Simulation summary

Calculations on brookite (TiO2) with r²SCAN yield an energy to create one oxygen vacancy on a crystal facet of 4.58 eV.
Calculations on W2O3(PO4)2 (Pnma) (element: O) with r2SCAN+U yield an energy to create one oxygen vacancy on a crystal facet of 3.30 eV.
Calculations on Ba3FeMo2O12 (C2/c) (element: O) with r2SCAN+U yield an energy to create one oxygen vacancy on a crystal facet of 0.50 eV.
Calculations on KMnO4 (Pnma) (element: O) with r2SCAN+U yield an energy to create one oxygen vacancy on a crystal facet of 0.79 eV.
Calculations on Ba18NiHf8O36 (I4/mmm) (element: O) with r²SCAN yield an energy to create one oxygen vacancy on a crystal facet of 1.61 eV.
With r²SCAN, we obtain for Ag6Mo2O9 (R-3m) (element: O) an energy to create one oxygen vacancy on a crystal facet of -0.16 eV.
Calculations on NaBiO3 (Pnma) (element: O, face: (0 0 1)) with r²SCAN yield an energy to create one oxygen vacancy on a crystal facet of -0.79 eV.
With r2SCAN+U, we obtain for Ca4NiHf3O12 (P-1) (element: O) an energy to create one oxygen vacancy on a crystal facet of -0.36 eV.
Calculations on TiWO2(PO4)2 (Pmn21) (element: O) with r2SCAN+U yield an energy to create one oxygen vacancy on a crystal facet of 3.44 eV.
With r2SCAN+U, we obtain for Ca10CoCr9O40 (I-4m2) (element: O) an energy to create one oxygen vacancy on a crystal facet of -0.67 eV.
With r2SCAN+U, we obtain for monoclinic WO3 (P21/c) (element: O) an energy to create one oxygen vacancy on a crystal facet of 3.92 eV.
With r2SCAN+U, we obtain for NiTc2O8 (P-3) (element: O) an energy to create one oxygen vacancy on a crystal facet of 3.46 eV.
Calculations on PbCdV2O8 (C2/m) (element: O, face: (1 0 -1)) with r2SCAN+U yield an energy to create one oxygen vacancy on a crystal facet of -0.73 eV.
Calculations on Ba4Zr3TiO12 (P4/mmm) with r²SCAN yield an energy to create one oxygen vacancy on a crystal facet of 5.59 eV.
With r2SCAN+U, we obtain for ZnMnTeO6 (P-31c) an energy to create one oxygen vacancy on a crystal facet of 2.27 eV.
With r²SCAN, we obtain for Sr7Ag2O12 (R32) (element: O) an energy to create one oxygen vacancy on a crystal facet of -0.04 eV.
Calculations on V2WO6 (P4_2/mnm) (element: O) with r2SCAN+U yield an energy to create one oxygen vacancy on a crystal facet of 3.19 eV.